1. Mg<sub>6</sub>Zn<sub>2</sub>N (Fm-3m, cubic): PET-OMat-S (machine-learned potential) shear modulus (Hill average) 36.40 GPa, Young's modulus (Hill average) 88.77 GPa, elastic constant C11 87.85 GPa, elastic constant C12 35.13 GPa, elastic constant C44 45.19 GPa, Poisson's ratio (Hill average) 0.219
2. KTlAgTaSe<sub>4</sub> (I222, orthorhombic): PET-OMAD-S+D3(BJ) (machine-learned potential) shear modulus (Hill average) 15.63 GPa, Young's modulus (Hill average) 40.58 GPa, Poisson's ratio (Hill average) 0.298, longitudinal speed of sound in a polycrystal 2.741 km/s, transverse speed of sound in a polycrystal 1.469 km/s, elastic Debye temperature 168.6 K
3. VNIF<sub>3</sub> (P-1, triclinic): r2SCAN+D3(BJ) shear modulus (Hill average) 7.52 GPa, Young's modulus (Hill average) 19.54 GPa, Poisson's ratio (Hill average) 0.299
4. FrK<sub>3</sub>Br<sub>4</sub> (Cmmm, orthorhombic): PET-MAD-S 1.6 (machine-learned potential) shear modulus (Hill average) 7.32 GPa, Young's modulus (Hill average) 18.37 GPa, Poisson's ratio (Hill average) 0.255, longitudinal speed of sound in a polycrystal 2.567 km/s, transverse speed of sound in a polycrystal 1.472 km/s, elastic Debye temperature 141.7 K
5. BePb3S4 (C2/m): PET-OMat-S (machine-learned potential) shear modulus (Hill average) 14.53 GPa, Young's modulus (Hill average) 36.16 GPa, Poisson's ratio (Hill average) 0.244, longitudinal speed of sound in a polycrystal 2.722 km/s, transverse speed of sound in a polycrystal 1.583 km/s, elastic Debye temperature 174.0 K
6. Mg<sub>2</sub>La<sub>3</sub>Zn (Cmmm, orthorhombic): DFT (PBEsol) shear modulus (Hill average) 22.62 GPa, Young's modulus (Hill average) 57.31 GPa, Drude plasma energy (mean over directions) 3.503 eV, resistivity times mean free path, ρλ (mean over directions) 15.37 10⁻¹⁶ Ω m², Poisson's ratio (Hill average) 0.267, longitudinal speed of sound in a polycrystal 3.688 km/s
7. Zr2Ta2CoIrSi4 (C222): MACE-MPA-0 (machine-learned potential) shear modulus (Hill average) 52.31 GPa, Young's modulus (Hill average) 142.7 GPa, highest zone-centre vibration of the computed cell 492.0 cm⁻¹, Poisson's ratio (Hill average) 0.364, longitudinal speed of sound in a polycrystal 5.138 km/s, transverse speed of sound in a polycrystal 2.377 km/s
8. Rb<sub>2</sub>NaTeH (P4/mmm, tetragonal): PET-OMat-S (machine-learned potential) shear modulus (Hill average) 9.87 GPa, Young's modulus (Hill average) 24.42 GPa, elastic constant C11 34.38 GPa, elastic constant C12 0.36 GPa, elastic constant C13 10.71 GPa, elastic constant C33 27.32 GPa
9. Cd<sub>2</sub>Al<sub>2</sub>S<sub>2</sub>Se<sub>3</sub> (P-3m1, trigonal): PET-MAD-S 1.6+D3(BJ) (machine-learned potential) shear modulus (Hill average) 21.31 GPa, Young's modulus (Hill average) 55.12 GPa, elastic constant C11 97.24 GPa, elastic constant C12 40.57 GPa, elastic constant C13 21.82 GPa, elastic constant C33 57.57 GPa
10. BSi2P (I-42d): PET-OMAD-S (machine-learned potential) shear modulus (Hill average) 83.99 GPa, Young's modulus (Hill average) 203.7 GPa, elastic constant C11 203.4 GPa, elastic constant C12 77.07 GPa, elastic constant C13 76.26 GPa, elastic constant C33 198.1 GPa
11. Cs<sub>2</sub>LiInF<sub>6</sub> (P-3m1, trigonal): PET-MAD-S 1.6 (machine-learned potential) shear modulus (Hill average) 10.82 GPa, Young's modulus (Hill average) 28.47 GPa, elastic constant C11 42.89 GPa, elastic constant C12 18.02 GPa, elastic constant C13 10.20 GPa, elastic constant C33 72.01 GPa
12. CsYCdCl<sub>6</sub> (P312, trigonal): PET-OMAD-S+D3(BJ) (machine-learned potential) shear modulus (Hill average) 6.06 GPa, Young's modulus (Hill average) 16.09 GPa, elastic constant C11 34.92 GPa, elastic constant C12 19.55 GPa, elastic constant C13 12.57 GPa, elastic constant C33 11.99 GPa
13. AlZrIn6 (P4/mmm): PET-MAD-S 1.6 (machine-learned potential) shear modulus (Hill average) 21.62 GPa, Young's modulus (Hill average) 58.11 GPa, elastic constant C11 93.20 GPa, elastic constant C12 49.56 GPa, elastic constant C13 48.55 GPa, elastic constant C33 80.89 GPa
14. ordered Sr<sub>2</sub>As<sub>0.5</sub>P<sub>0.5</sub> (Cmcm, orthorhombic): DFT (PBEsol) shear modulus (Hill average) 24.88 GPa, Young's modulus (Hill average) 60.17 GPa, Poisson's ratio (Hill average) 0.209, longitudinal speed of sound in a polycrystal 4.050 km/s, transverse speed of sound in a polycrystal 2.456 km/s, elastic Debye temperature 258.3 K
15. ordered Sc<sub>0.25</sub>In<sub>0.25</sub>Al<sub>0.5</sub>N (R-3m, rhombohedral): PET-OMat-S+D3(BJ) (machine-learned potential) shear modulus (Hill average) 145.8 GPa, Young's modulus (Hill average) 355.6 GPa, elastic constant C11 434.4 GPa, elastic constant C12 134.7 GPa, elastic constant C13 76.49 GPa, elastic constant C33 456.8 GPa
16. HfVW (P4/nmm): MACE-MPA-0 (machine-learned potential) shear modulus (Hill average) 40.39 GPa, Young's modulus (Hill average) 111.8 GPa, elastic constant C11 254.5 GPa, elastic constant C12 94.60 GPa, elastic constant C13 120.6 GPa, elastic constant C33 274.3 GPa
17. Pd<sub>4</sub>Au (C2/m, monoclinic): PET-OMat-S (machine-learned potential) shear modulus (Hill average) 37.41 GPa, Young's modulus (Hill average) 103.9 GPa, Poisson's ratio (Hill average) 0.389, longitudinal speed of sound in a polycrystal 3.969 km/s, transverse speed of sound in a polycrystal 1.693 km/s, elastic Debye temperature 226.8 K
18. CsLi2AsBr6 (R-3): PET-MAD-S 1.6 (machine-learned potential) shear modulus (Hill average) 7.16 GPa, Young's modulus (Hill average) 18.36 GPa, elastic constant C11 30.72 GPa, elastic constant C12 8.61 GPa, elastic constant C13 6.96 GPa, elastic constant C33 21.96 GPa
19. ordered GaP<sub>0.5</sub>As<sub>0.25</sub>Sb<sub>0.25</sub> (P3m1, trigonal): PET-OMat-S (machine-learned potential) shear modulus (Hill average) 34.65 GPa, Young's modulus (Hill average) 87.06 GPa, elastic constant C11 104.9 GPa, elastic constant C12 38.14 GPa, elastic constant C13 30.08 GPa, elastic constant C33 130.9 GPa
20. YNiInSi<sub>2</sub> (I-4m2, tetragonal): MACE-MPA-0 (machine-learned potential) shear modulus (Hill average) 29.75 GPa, Young's modulus (Hill average) 81.26 GPa, elastic constant C11 146.9 GPa, elastic constant C12 82.86 GPa, elastic constant C13 68.22 GPa, elastic constant C33 174.7 GPa
21. HgZn5S5Se (P3m1): PET-MAD-S 1.6 (machine-learned potential) shear modulus (Hill average) 28.14 GPa, Young's modulus (Hill average) 74.22 GPa, elastic constant C11 105.7 GPa, elastic constant C12 51.43 GPa, elastic constant C13 42.26 GPa, elastic constant C33 132.0 GPa
22. AgCuCdSiTe<sub>4</sub> (I-4, tetragonal): DFT (PBEsol) shear modulus (Hill average) 18.84 GPa, Young's modulus (Hill average) 50.46 GPa, elastic constant C11 69.58 GPa, elastic constant C12 44.66 GPa, elastic constant C13 44.49 GPa
23. TaSe<sub>2</sub>H (R3m, rhombohedral): PET-OMAD-S+D3(BJ) (machine-learned potential) shear modulus (Hill average) 34.05 GPa, Young's modulus (Hill average) 86.07 GPa, elastic constant C11 200.4 GPa, elastic constant C12 56.49 GPa, elastic constant C13 23.96 GPa, elastic constant C33 54.71 GPa
24. RhAsS (P2<sub>1</sub>3, cubic): DFT (PBEsol) shear modulus (Hill average) 100.1 GPa, Young's modulus (Hill average) 250.2 GPa, elastic constant C11 348.1 GPa, elastic constant C12 75.66 GPa, elastic constant C44 81.35 GPa